DFT results

| Compound | System | Functional | Remark | C_Q (e²qQ/h) of ¹⁷O [MHz] | Quadrupole asymmetry parameter η |
|---|---|---|---|---|---|
| amorphous InGaZnO4 (cooled at 3 K/ps) | O atom (bonded to 3 In and 1 Ga; 3.35 Å from the defect) at an O vacancy (charge +2; the missing O was bonded to 3 In; nearest metals In at 2.3 Å, In at 2.6 Å, In at 2.7 Å, Ga at 2.8 Å and Ga at 3.1 Å) | DFT (r2SCAN) | such values missed their lab check; a learned potential made the glass | 4.05 | 0.37 |